Calculated properties

Task: estimate the r2SCAN+rVV10 with HSE06 band edges result for cubic Pt (110)/cubic HfO2 (110), fit 4 (remark: this method failed a lab check: a barrier's change between two metals on one substrate).
Answer: electron injection barrier 2.65 eV and hole injection barrier 2.78 eV
Experimentally, Pt on HfO2 has a Schottky barrier for electrons of 3.3 eV (film, from band gap minus valence band offset, XPS) and a Schottky barrier for holes of 2.8 eV (film, valence band top relative to Pt Fermi level, XPS).

Q: What does r2SCAN+DMFT at 600 K with a fixed double counting, paramagnetic give for B2 MnNi (double counting: fixed, kelvin: 600)?
A: The DMFT bandgap Eg in the PM phase is 0.0 eV, the largest persistent on-site moment along one axis in the paramagnetic DMFT solution is 3.56 μB and the largest equal-time local moment along one axis in DMFT is 3.71 μB.
As measured, MnNi (L1_0, P4/mmm) has a band gap of 0 eV (a metal, no gap).

Q: What does r2SCAN+rVV10 give for cubic VH2 (111) on top of monoclinic ZnAs2 (010) (remark: this method failed a lab check: work of separation)?
A: The work of separation is 0.683 J/m2.

Q: What does r2SCAN+rVV10 give for hexagonal Ta5N6 (0001) on top of cubic Cu (111)?
A: The work of separation is 2.83 J/m2, the minimum distance across the interface d_min is 2.70 Å and the contact potential difference Φ(Ta5N6) − Φ(Cu) is -0.940 eV.

Task: estimate the r2SCAN+rVV10 result for orthorhombic ZnGeN2 (Pna21).
Answer: theoretical smallest direct band-gap energy Eg,dir 2.30 eV
Experimentally, it has a band gap of 3.2 eV.

Q: What does r2SCAN+rVV10 give for cubic PtSn2 (111) on top of tetragonal BaTiO3 (210) (remark: this method failed a lab check: work of separation)?
A: The work of separation is 0.880 J/m2.

Q: What does r2SCAN+rVV10 with HSE06 band edges give for 1L-PtTe2/1L-MoTe2?
A: The CBO (PtTe2 − MoTe2) is -0.110 eV.

Q: What does HSE give for monoclinic SrP3 (C2/m, #12)?
A: The min[E_CB2(k) − E_CB1(k)] for k near the CBM (HSE06, up to 5 eV) is 0.48 eV.